Task: estimate the r2SCAN+rVV10 result for La2O(CN2)2 [C2/c].
Answer: magnetic moment per atom 0.00 μ_B/atom

Task: estimate the r²SCAN result for CaMg2F6 [P63/mcm].
Answer: volume per atom 12.6 Å³ per atom

Q: What does isotropic Eliashberg theory in PBEsol give for NiAsSe [P213]?
A: The superconducting critical temperature Tc from the isotropic Eliashberg equations is 0.0 K.

Task: estimate the HSE06 result for Cs2AsBrCl4 [Cm].
Answer: calculated Eg (direct) 4.15 eV

Task: estimate the r²SCAN result for La2Si2Te [R-3m].
Answer: magnetic moment per atom 0.00 μ_B/atom

Task: estimate the r²SCAN result for Ba4CaPtIn2 [Fmmm].
Answer: ΔHf -0.54 eV/atom

Task: estimate the r2SCAN+U result for SrVF6 [Fm-3m] (remark: the magnetic order is undecided).
Answer: largest site-resolved magnetic moment 0.79 Bohr magnetons, magnetization 0.08 T and energetic preference for ferromagnetism over the lowest-lying alternative ordering 0.0 meV per magnetic atom

Q: What does PBE give for Pd4Bi [I4/m]?
A: The modulus of elasticity in shear is 24.9 GPa and the Young's modulus is 70 GPa.

Q: What does r²SCAN give for KAsO3 [I4132]?
A: The ΔHf is -1.53 eV/atom.

Q: What does r2SCAN+rVV10 give for Eu3Ga2F8 [I4/mmm]?
A: The ΔHf is -3.40 eV/atom.

Q: What does r²SCAN give for Fe8Co3Rh5 [Pm-3m]?
A: The calculated band gap Eg is 0.00 eV.

Q: What does r²SCAN give for KClO4 [P41212]?
A: The electronic part of the relative permittivity at the r²SCAN level is 2.23.

Task: estimate the r2SCAN+U result for He2CoFeF6 [P2/m].
Answer: magnetic moment per atom 0.00 μ_B/atom

Q: What does r²SCAN give for MnFeB [P4/mbm] (spin-restricted)?
A: The density ρ is 7.99 g/cm³, the atomization energy per atom is 4.68 eV/atom and the DOS(EF) is 1.29 per eV per atom.

Q: What does r²SCAN give for V2OsB2 [P4/mbm]?
A: The magnetic moment per atom is 0.00 μ_B/atom.

Task: estimate the r2SCAN+U result for Na2NiSn2O6 [C2/m].
Answer: density ρ 5.27 g/cm³ and energy relative to competing phases 12 meV atom⁻¹